- Tutton's salt Rb2Ni(SO4)2·6H2O: r2SCAN+U energy above the hull (EAH) 0.0 meV per atom, mass per unit volume 2.62 g cm⁻³
- C13H15N5O2S (P-1): r2SCAN+rVV10 energy above the hull (EAH) 183 meV per atom, cohesion energy 4.84 eV atom⁻¹, mass per unit volume 1.49 g cm⁻³